Calculated properties

Q: What does r²SCAN+rVV10 give for Ga1 Ge1 Se1 Si4 (space group P-3m1, #164)?
A: The computed electronic band gap is 0.9 eV.

Task: estimate the r²SCAN+rVV10 result for Sb7 Te1 (space group R-3m, #166).
Answer: ΔH_f 0.0 eV per atom

Q: What does a learned potential, on slabs that it relaxed and DFT didn't give for pyrochlore Gd2Hf2O7?
A: The area-weighted surface energy of the Wulff shape (MLIP-relaxed slabs, no DFT relaxation) is 1.50 J m-2, the area fraction of the dominant facet family in the Wulff shape (MLIP-relaxed slabs, no DFT relaxation) is 99 %, the Wulff shape flatness (MLIP-relaxed slabs, no DFT relaxation) is 1, the equilibrium crystal shape (ECS) elongation from MLFF-relaxed slabs without DFT relaxation is 1 and the sphericity of the equilibrium crystal shape from slabs relaxed with a machine-learning potential rather than DFT is 0.93.

Task: estimate the r²SCAN+rVV10 result for the (130) surface plane of intermetallic Zr15Ag2Hg2Sn (space group P42/m, #84).
Answer: surface energy per unit area 2.1 J m-2

Task: estimate the DFT-HSE06 result for Ag3 Ca2 O6 Sb1 (space group C2/m, #12).
Answer: computed minimum direct band gap 2.63 eV, computed fundamental gap including spin–orbit effects 2.55 eV, ρ 5.52 g/cm³ and formation energy with respect to competing phases -55 meV per atom

Task: estimate the DFT-r2SCAN result for the (210) surface plane of intermetallic Ca4Cu3Ga (space group Pm, #6).
Answer: surface energy per unit area 0.7 J m-2

Task: estimate the derived from HSE06, and from the study of self-trapping (r²SCAN, with the carrier's self-interaction removed) result for Ca4 Na6 O26 S6 (space group P1, #1).
Answer: computed bandgap minus the depth of the self-trapped hole (STH) level 1.77 eV

Task: estimate the DFT-r2SCAN result for C3 N6 Y2 (space group R-3c, #167).
Answer: electron band mass 1.67 m_e

Q: What does DFT-r2SCAN give for Ba1 Cu1 Sb1 Sr2 Te2 (space group P63/mmc, #194)?
A: The ion-clamped dielectric constant (r²SCAN) is 7.91.

Task: estimate the DFT-PBEsol result for Ca12 H4 O20 Si3 (space group P-421c, #114).
Answer: average volume per atom 12 Å³ per atom

Q: What does DFT-r2SCAN give for the (110) surface plane of platinum iridium oxide (PtIrO4) (space group Cmmm, #65)?
A: The surface energy per unit area is 1.6 J m-2.

Q: What does DFT-r2SCAN give for lithium molybdenum sulfide (Li4Mo3S5) (space group P-1, #2)?
A: The ρ is 4.09 g/cm³, the formation energy with respect to competing phases is 46 meV per atom and the cohesive energy (E_coh) is 4.31 eV per atom.

Q: What does DFT-r2SCAN give for yttrium bismuth vanadium oxide (YBiV2O8) (space group I-4m2, #119)?
A: The ΔH_f is -2.7 eV per atom.

Task: estimate the DFT-PBEsol result for the (0001) surface plane of zirconium molybdenum nitride (ZrMo3N6) (space group P63/mcm, #193).
Answer: work function φ 7.2 eV

Q: What does DFT-r2SCAN give for tantalum molybdenum nitride (TaMoN2) (space group P-6m2, #187)?
A: The magnetization M is 0.0 Bohr magnetons per atom.

Q: What does r²SCAN+rVV10 give for Bi3 Sb1 Se6 (space group Pmc21, #26)?
A: The ρ is 7.16 g/cm³, the formation energy with respect to competing phases is 13 meV per atom and the cohesive energy (E_coh) is 3.05 eV per atom.